We ran r2SCAN meta-GGA on monoclinic Ag5 Sn1 [No. 5] (-3% biaxial strain in the (100) plane) and found that its frequency of the lowest Γ-point optical mode (negative values denote imaginary frequencies) is 64.71 1/cm.